the reaction Rh(cod)(Cp)* → Rh(cyclo[CH2CH2CHCHCH2CHCHCH])(Cp)* + H* on Rh(211) precovered with 7.3 CO per nm², 1.78 nm² cell, cod: 1,5-cyclooctadiene
functional: harmonic transition-state theory on optB88-vdW//rev-vdW-DF2
remark: the same calculation in rev-vdW-DF2 missed its lab check on clean surfaces' barriers; an adsorbate's ring lies on the surface, and has nearly left its metal; the barrier may be far too high, as the path may not begin at the reactant's lowest pose; may be too fast, as any rise to the separated fragments isn't counted
log10(k$_1$/s⁻¹), forward step, T = 200 °C: 2.4
log10(k$_1$/s⁻¹), forward step, T = 300 °C: 4.2
log10(k$_1$/s⁻¹), forward step, T = 400 °C: 5.4

the reaction Ir(acac)3* → Ir(CH3C(O)CC(CH3)O)(acac)2* + H* on Ir(211) precovered with 5.5 CH3 per nm², 1.82 nm² cell, acac: acetylacetonate
functional: harmonic transition-state theory on optB88-vdW//rev-vdW-DF2
remark: the same calculation in rev-vdW-DF2 missed its lab check on clean surfaces' barriers; may be too fast, as any rise to the separated fragments isn't counted
log10(k$_1$/s⁻¹), forward step, T = 200 °C: 4.3
log10(k$_1$/s⁻¹), forward step, T = 300 °C: 5.9
log10(k$_1$/s⁻¹), forward step, T = 400 °C: 7.0

reaction Sc(Me-amd)(Cp)* → Sc(Me-amd)* + (Cp)* on Sc/Si-terminated ScSi(010) (axes c < a < b), Me-amd: N,N'-dimethylacetamidinate
functional: harmonic transition-state theory on optB88-vdW//rev-vdW-DF2
remark: the same calculation in rev-vdW-DF2 missed its lab check on barriers
log10(k$_1$/s⁻¹), forward step, T = 200 °C: -3.9
log10(k$_1$/s⁻¹), forward step, T = 300 °C: -0.9
log10(k$_1$/s⁻¹), forward step, T = 400 °C: 1.2
log10(k$_{rev}$/s⁻¹) at 300 °C, per site at unit coverages: 9.2

PtO(CH$_2$CHCH$_2$)* → Pt(CH$_2$CHCH$_2$)* + O* on Pt(111)
functional: harmonic transition-state theory on rev-vdW-DF2
remark: this method missed its lab check on barriers
log10(k$_1$/s⁻¹), forward step, T = 200 °C: 12.4
log10(k$_1$/s⁻¹), forward step, T = 300 °C: 12.5
log10(k$_1$/s⁻¹), forward step, T = 400 °C: 12.5
log10(k$_{rev}$/s⁻¹) at 300 °C, per site at unit coverages: 8.3